DFT-r2SCAN gives ZrSiO4 [P321] (on the lattice of GeSiO4) a mean distance to the closest neighbouring atom of 1.709 Å and a mean Zr-site bond distance (CN = 4) of 1.901 Å.
DFT-r2SCAN predicts that SrGa2Se4 [Cccm] (+2.4% biaxial strain in the (010) plane, other dimensions held) has a mean distance to the closest neighbouring atom of 2.558 Å, a shortest Ga–neighbor distance in the first coordination shell of 2.423 Å and a maximum first-shell Ga–neighbour separation r_max of 2.457 Å.
DFT-PBEsol predicts that AgFeAsCl [R3m] (on the lattice of AgNiAsCl) has a mean distance to the closest neighbouring atom of 2.391 Å and a mean Fe-site bond distance (CN = 6) of 2.396 Å.
DFT-PBE gives Sc2PbZrO6 [Pmn21] (+4.5% uniaxial strain along [100], other dimensions held) a mean distance to the closest neighbouring atom of 2.142 Å, a shortest O–neighbor distance in the first coordination shell of 2.053 Å and a maximum first-shell O–neighbour separation r_max of 2.390 Å.
DFT-PBE gives a two-dimensional (2D) nanosheet of ReSSe a mean distance to the closest neighbouring atom of 2.440 Å, a height difference Δz between the highest and lowest atoms of 3.396 Å, a length of lattice vector a of 3.104 Å, a unit cell dimension b of 5.869 Å and a mean Re-site bond distance (CN = 6) of 2.484 Å.
DFT-PBEsol gives a sheet of C (-2% uniaxial strain in its plane, at right angles to a shortest lattice vector) (remark: doubtful: the k-mesh, or the interpolation on it, may be too coarse) a mean distance to the closest neighbouring atom of 1.397 Å, a shortest C–neighbor distance in the first coordination shell of 1.397 Å, a maximum first-shell C–neighbour separation r_max of 1.416 Å and an in-plane transverse strain of 0.457 %.
PBE+D3(BJ) gives SbB7N8 [Imm2] (on the lattice of AlB7N8) a mean distance to the closest neighbouring atom of 1.472 Å and a mean Sb-site bond distance (CN = 3) of 1.773 Å.
DFT (LDA) gives WMo4 [I4/m] (+1.5% biaxial strain in the (100) plane, other dimensions held) a mean distance to the closest neighbouring atom of 2.713 Å, a shortest Mo–neighbor distance in the first coordination shell of 2.711 Å and a maximum first-shell Mo–neighbour separation r_max of 2.736 Å.
PBE+D3(BJ) predicts that TiMoSe2Te2 [P-6m2] (+1.6% biaxial strain in the (0001) plane, other dimensions held) has a mean distance to the closest neighbouring atom of 2.658 Å, a shortest Ti–neighbor distance in the first coordination shell of 2.744 Å and a maximum first-shell Ti–neighbour separation r_max of 2.744 Å.
DFT-PBE gives ZnSnN2 [R3m] (on the lattice of ZnGeN2) a mean distance to the closest neighbouring atom of 1.957 Å and a mean Sn-site bond distance (CN = 4) of 2.023 Å.
DFT-PBE predicts that Zr3VB4 [Pm] (on the lattice of Ti3VB4) has a mean distance to the closest neighbouring atom of 2.033 Å and a mean Zr-site bond distance (CN = 7) of 2.387 Å.
DFT-PBEsol gives Sn3SeTe2 [P-3m1] (on the lattice of Pb3SeTe2) a mean distance to the closest neighbouring atom of 3.142 Å and a mean Sn-site bond distance (CN = 6) of 3.165 Å.
DFT-PBEsol gives Zr4CN3 [R-3m] (+2.4% biaxial strain in the (0001) plane, other dimensions held) a mean distance to the closest neighbouring atom of 2.321 Å, a shortest N–neighbor distance in the first coordination shell of 2.316 Å and a maximum first-shell N–neighbour separation r_max of 2.359 Å.
DFT-PBE predicts that NaFe4Sb12 [Im-3] (+4.5% biaxial strain in the (001) plane, other dimensions held) has a mean distance to the closest neighbouring atom of 2.671 Å, a shortest Sb–neighbor distance in the first coordination shell of 2.584 Å and a maximum first-shell Sb–neighbour separation r_max of 2.665 Å.
DFT-PBEsol gives AlGa3P4 [P-43m] (+3% biaxial strain in the (001) plane, other dimensions held) a mean distance to the closest neighbouring atom of 2.405 Å, a shortest P–neighbor distance in the first coordination shell of 2.404 Å and a maximum first-shell P–neighbour separation r_max of 2.407 Å.
DFT-PBEsol gives ZrTiO4 [Cmmm] (+4.5% shear strain between [100] and [010]) a mean distance to the closest neighbouring atom of 1.988 Å, a shortest Ti–neighbor distance in the first coordination shell of 1.958 Å and a maximum first-shell Ti–neighbour separation r_max of 1.993 Å.
DFT-PBEsol gives Ba2FeNbO6 [P4/mmm] (-3% biaxial strain in the (110) plane, other dimensions held) (remark: not the ground state) a mean distance to the closest neighbouring atom of 2.109 Å, a shortest O–neighbor distance in the first coordination shell of 1.952 Å and a maximum first-shell O–neighbour separation r_max of 2.054 Å.
DFT-PBEsol predicts that a two-dimensional (2D) nanosheet of MoSeTe (+1.5% biaxial strain in its plane) has a mean distance to the closest neighbouring atom of 2.623 Å, a height difference Δz between the highest and lowest atoms of 4.138 Å, a shortest Se–neighbor distance in the first coordination shell of 2.583 Å and a maximum first-shell Se–neighbour separation r_max of 2.632 Å.
r2SCAN+D3(BJ) gives TaSnSe4 [P2/m] (on the lattice of TaPtSe4) a mean distance to the closest neighbouring atom of 2.579 Å and a mean Sn-site bond distance (CN = 6) of 2.679 Å.
DFT-PBE gives Cu2GaAlO4 [C2/m] (-1.5% biaxial strain in the (001) plane, other dimensions held) a mean distance to the closest neighbouring atom of 1.873 Å, a shortest Ga–neighbor distance in the first coordination shell of 1.977 Å and a maximum first-shell Ga–neighbour separation r_max of 2.009 Å.
DFT (LDA) predicts that Cd3S2Te [P3m1] (-3% biaxial strain in the (0001) plane, other dimensions held) has a mean distance to the closest neighbouring atom of 2.499 Å, a shortest Te–neighbor distance in the first coordination shell of 2.680 Å and a maximum first-shell Te–neighbour separation r_max of 2.721 Å.
DFT-PBEsol predicts that TlAlPAs [Cc] (on the lattice of InAlPAs) has a mean distance to the closest neighbouring atom of 2.427 Å and a mean Tl-site bond distance (CN = 4) of 2.615 Å.
DFT-PBEsol predicts that CrO2 [P42/mnm] (on the lattice of MoO2) has a mean distance to the closest neighbouring atom of 2.016 Å and a mean Cr-site bond distance (CN = 6) of 2.016 Å.
DFT-PBEsol gives SnGeTiSiO8 [Imm2] (on the lattice of SnGeHfSiO8) a mean distance to the closest neighbouring atom of 1.887 Å and a mean Ti-site bond distance (CN = 6) of 1.988 Å.